First-principles data

At the r²SCAN+rVV10 level, GaFrS2 in C2/c shows a hole mass (at 3° from c) of 1.8 m_e, a hole mass (at 3° from the normal to the bc plane) of 2.6 m_e and a hole mass (along b) of 27 m_e.
According to r²SCAN, SbO5P in Fddd has a hole mass (along a) of 2.5 m_e, a hole mass (along c) of 8.7 m_e and a hole mass (along b) of 20 m_e.
At the r²SCAN level, Ac2HgOsO8 in C2/m shows a hole mass (along b) of 2.4 m_e, a hole mass (at 16° from a) of 4.2 m_e and a hole mass (at 16° from the normal to the ab plane) of 9.3 m_e.
At the r²SCAN level, Cd2Ag2KF7 in Imm2 shows a hole mass (along c) of 0.92 m_e and a hole mass (along a) of 4.5 m_e.
According to r²SCAN+rVV10, In3SbSe6 in P2_1/m has a hole mass (along b) of 0.49 m_e, a hole mass (at 8° from the normal to the bc plane) of 0.81 m_e and a hole mass (at 8° from c) of 1.7 m_e.
At the r²SCAN level, K2SmMoO4(PO4) in Ibca shows a hole mass (along a) of 1.8 m_e and a hole mass (along b) of 5.8 m_e.
At the r²SCAN level, MgCuP in P4/nmm shows a hole mass (in the ab plane) of 0.23 m_e and a hole mass (along c) of 0.45 m_e.
At the r²SCAN level, Rh2BaGe4S6 in Pbca shows a hole mass (along a) of 0.38 m_e, a hole mass (along c) of 0.55 m_e and a hole mass (along b) of 41 m_e.
At the r²SCAN+U level, Ce2Br2Cl3 in C2/m shows a hole mass (at 23° from [101]) of 8.2 m_e, a hole mass (along b) of 32 m_e and a hole mass (at 4° from [10−1]) of 43 m_e.
According to r²SCAN+U, V4Mn5O12 in C2/c has a hole mass (along [10−1]) of 8.9 m_e, a hole mass (at 26° from the normal to the bc plane) of 18 m_e and a hole mass (along b) of 22 m_e.
According to r²SCAN, NdTbCu2O2Te2 in P4mm has a hole mass (in the ab plane) of 0.40 m_e and a hole mass (along c) of 2.4 m_e.
At the r²SCAN level, CoMg2NaH8 in P-3m1 shows a hole mass (in the ab plane) of 3.0 m_e and a hole mass (along c) of 1.0 m_e.
According to r²SCAN, Pu2BaK2O7 in I4/mmm has a hole mass (in the ab plane) of 2.3 m_e.
At the r²SCAN level, CaCuGeO4·H2O in P2_1/c shows a hole mass (at 7° from a) of 22 m_e.
At the r²SCAN level, BiMgTiP3O12 in R3c shows a hole mass (in the ab plane) of 3.4 m_e and a hole mass (along c) of 6.0 m_e.
According to r²SCAN, triple perovskite Ir2Ba3NaO9 in P6_3/mmc has a hole mass (in the ab plane) of 3.1 m_e and a hole mass (along c) of 15 m_e.